Calculated properties

- AgAu2Sn [F-43m]: PBE+D3(BJ) density of states within about 0.2 eV of the Fermi level 0.266 states/eV per atom, mean Fermi velocity 9.335 10⁵ m/s
- cubic rubidium hexafluorosilicate, +1% [001] uniaxial strain: PBEsol mean electron mass 0.53 m_e
- Ga3P2As [Cm], Imm2 configuration: PBEsol volume 20.9 Å³/atom
- Mg2SnGeO6 [R3]: MACE-MPA-0 (machine-learned potential) bulk modulus 157 GPa
- Pb2Ca [P6_3/mmc], fixed CaIn2 cell: rev-vdW-DF2 density of states within about 0.4 eV of the Fermi level 0.463 states/eV per atom
- ZrHfSe3Te, atomically thin sheet: RPBE work function 4.83 eV
- CdCuSb [F-43m], on the lattice of MgCuSb: PBE+D3 density of states within about 0.2 eV of the Fermi level 0.288 states/eV per atom, mean Fermi velocity 8.750 10⁵ m/s
- Zn2CdMgS4 [P3m1]: PBE mean electron mass 0.18 m_e